Calculated properties

r2SCAN predicts that a Ga atom (bonded to 4 O; 3.41 Å from the defect) at an O vacancy (charge 0; the missing O was bonded to 2 In and 1 Ga; nearest metals Ga at 1.6 Å, In at 1.9 Å, In at 2.4 Å, Ga at 3.0 Å and Ga at 3.4 Å) in amorphous indium gallium oxide with an atomic In:Ga ratio of 1:2 (remark: such values missed their lab check; a learned potential made the glass) has a C_Q(⁷¹Ga) of 16.3 MHz and a quadrupolar asymmetry parameter ηQ of 0.41.
CCSD(T)//PBE0-D3(BJ) gives the gas-phase reaction B(OiPr)3 + H2O → B(OH)(OiPr)2 + iPrOH (remark: not checked against measurements; the barrier from the reactants' complex may be much higher) a ΔH^‡ at 298 K for one step, referenced to isolated reactants of 94.6 kJ/mol.